Simulation summary

At the r2SCAN with HSE06 band edges level, Ca-site Li in ordered Ba₀.₅Ca₀.₅O [Pnma] (remark: further charges may be stable) shows a 300 K emission peak width (FWHM) for capture of a CBM electron by the 0 charge state of 0.54 eV.

At the r2SCAN with HSE06 band edges level, a native Sr interstitial in Sr₃GeO₅ [P4/ncc] (remark: further charges may be stable) shows an emission linewidth at 300 K for hole capture by the 0 charge state of 0.71 eV.

According to r2SCAN with HSE06 band edges, Be-site Cu in LiBeN [P2₁/c] has an emission linewidth at 300 K for hole capture by the -1 charge state of 0.58 eV.

At the r2SCAN with HSE06 band edges level, a S-on-N antisite in Hf₂N₂S [Immm] shows an emission linewidth at 300 K for hole capture by the 0 charge state of 0.47 eV.

At the r2SCAN with HSE06 band edges level, Pd at an interstitial site in monoclinic hafnium dioxide shows an emission linewidth at 300 K for hole capture by the +1 charge state of 0.71 eV.

According to r2SCAN+rVV10 with HSE06 band edges, a Sn-on-Se antisite in alpha-tin(II) selenide [Pnma] has an emission linewidth at 300 K for hole capture by the -1 charge state of 0.21 eV.

According to r2SCAN+rVV10 with HSE06 band edges, In vacancy in Na3Tm2InSe6 [C2/m] (remark: further charges may be stable) has a 300 K emission peak width (FWHM) for capture of a CBM electron by the -2 charge state of 0.35 eV.

At the r2SCAN with HSE06 band edges level, F on O's site in BiVO4 [Pbcn] (site 8d at 0.15 0.31 0.04) shows an emission linewidth at 300 K for hole capture by the 0 charge state of 0.63 eV.

At the r2SCAN with HSE06 band edges level, K on Ba's site in Ba2SrWO6 [C2/m] shows a 300 K emission peak width (FWHM) for capture of a CBM electron by the 0 charge state of 0.74 eV.

At the r2SCAN with HSE06 band edges level, a native W interstitial in Sr₃WN₄ [Pmn2₁] (remark: further charges may be stable) shows an emission linewidth at 300 K for hole capture by the +1 charge state of 0.42 eV.

According to r2SCAN with HSE06 band edges, S-site As in Ag₃Cu₃P₂S₈ [P1] (Wyckoff position 1a (0.86, 0.82, 0.28)) (remark: further charges may be stable) has a 300 K emission peak width (FWHM) for capture of a CBM electron by the 0 charge state of 0.21 eV.

According to r2SCAN with HSE06 band edges, Si vacancy in chalcopyrite ZnSiP2 [I-42d] (remark: further charges may be stable) has a 300 K emission peak width (FWHM) for capture of a CBM electron by the +1 charge state of 0.38 eV.

At the r2SCAN with HSE06 band edges level, a vacancy on the S sublattice in GaPSeS₃ [P1] (Wyckoff position 1a (0.36, 0.86, 0.26)) (remark: further charges may be stable) shows an emission linewidth at 300 K for hole capture by the -1 charge state of 0.42 eV.

At the r2SCAN+rVV10 with HSE06 band edges level, a vacancy on the Sb sublattice in ordered AlSb₀.₅As₀.₅ [P4̄m2] (remark: further charges may be stable) shows a 300 K emission peak width (FWHM) for capture of a CBM electron by the +1 charge state of 0.36 eV.

According to r2SCAN with HSE06 band edges, O-site F in orthorhombic lanthanum rhodium oxide (on the 8d position, fractional coordinates 0.2, 0.55, 0.7) (remark: further charges may be stable) has an emission linewidth at 300 K for hole capture by the 0 charge state of 0.34 eV.

At the r2SCAN with HSE06 band edges level, Pr on Ca's site in Ca3Al3NbSi2O14 [P321] (remark: further charges may be stable) shows an emission linewidth at 300 K for hole capture by the 0 charge state of 0.73 eV.

According to r2SCAN with HSE06 band edges, P on As's site in FeAs2 [Pnnm] has a 300 K emission peak width (FWHM) for capture of a CBM electron by the +1 charge state of 0.24 eV.

According to HSE06, Cr at an interstitial site in m-zirconium oxide (remark: further charges may be stable) has a 300 K emission peak width (FWHM) for capture of a CBM electron by the +3 charge state of 0.77 eV.

At the r2SCAN+rVV10 with HSE06 band edges level, Se-site Br in GeSe₂ (germanium(IV) selenide) [Fdd2] (Wyckoff site 16b, x = 0.09, y = 0.23, z = 0.09) shows an emission linewidth at 300 K for hole capture by the 0 charge state of 0.47 eV.

At the HSE06 level, O-site F in R-niobia (on the 4i (0.15, 0, 0.51) site) (remark: further charges may be stable) shows an emission linewidth at 300 K for hole capture by the 0 charge state of 0.48 eV.

According to r2SCAN with HSE06 band edges, Sc-site Zr in Sc₂Mo₃O₁₂ (scandium(III) molybdate) [Pbcn] (remark: further charges may be stable) has an emission linewidth at 300 K for hole capture by the 0 charge state of 0.77 eV.

At the r2SCAN with HSE06 band edges level, a vacancy on the Ca sublattice in Ca₂TiO₄ [Pnma] (Wyckoff position 4a (0, 0, 0)) (remark: further charges may be stable) shows a 300 K emission peak width (FWHM) for capture of a CBM electron by the -1 charge state of 0.63 eV.

According to r2SCAN with HSE06 band edges, N vacancy in Ba2Si5N8 [Pmn21] (site 2a at 0 0.8 0.84) has an emission linewidth at 300 K for hole capture by the 0 charge state of 0.61 eV.

According to r2SCAN with HSE06 band edges, Mg-site Co in Mg₅CdO₆ [C2/m] (Wyckoff position 2a (0, 0, 0)) has a 300 K emission peak width (FWHM) for capture of a CBM electron by the +2 charge state of 0.60 eV.

According to r2SCAN+rVV10 with HSE06 band edges, P-site N in SrPTe₃ [P2₁/c] has an emission linewidth at 300 K for hole capture by the -1 charge state of 0.45 eV.

At the r2SCAN with HSE06 band edges level, Se-site F in ZnBeSe₂ [I4̄2d] shows a 300 K emission peak width (FWHM) for capture of a CBM electron by the 0 charge state of 0.59 eV.

According to r2SCAN with HSE06 band edges, Ba vacancy in RbBaScSi3O9 [P21/c] (remark: further charges may be stable) has a 300 K emission peak width (FWHM) for capture of a CBM electron by the -1 charge state of 0.80 eV.

According to r2SCAN with HSE06 band edges, O-site F in double perovskite Sr₂InNbO₆ [P2₁/c] (4e site (0.26, 0.73, 0.46)) (remark: further charges may be stable) has an emission linewidth at 300 K for hole capture by the 0 charge state of 0.68 eV.

At the r2SCAN+rVV10 with HSE06 band edges level, a native Ga interstitial in chalcopyrite copper gallium ditelluride shows an emission linewidth at 300 K for hole capture by the 0 charge state of 0.25 eV.

According to r2SCAN with HSE06 band edges, S-site N in ordered Mg₀.₈Cd₀.₂S [I4̄m2] (crystallographic site 4f, (x, y, z) = (0, 0.5, 0.65)) (remark: further charges may be stable) has a 300 K emission peak width (FWHM) for capture of a CBM electron by the 0 charge state of 0.52 eV.

According to r2SCAN with HSE06 band edges, Zn-site Al in SrZnSn(PO₄)₂ [P1̄] has an emission linewidth at 300 K for hole capture by the 0 charge state of 0.73 eV.

At the r2SCAN with HSE06 band edges level, a Ni-on-Sc antisite in Ni₂Sc₂O₇ [Fd3̄m] shows a 300 K emission peak width (FWHM) for capture of a CBM electron by the +1 charge state of 0.33 eV.